Simulation summary

We ran PET-MAD-S 1.6 (machine-learned potential) on Ir2Pd2AlAs [P4mm] and found that its formation energy is -0.39 eV/atom.

When hexagonal GaSb (gallium antimonide) [P-6m2, No. 187] is calculated with DFT (PBE), the formation energy is 0.15 eV/atom. As measured, GaSb (ZnS type, F-43m) has a formation enthalpy of -41.7 kJ/mol (298 K).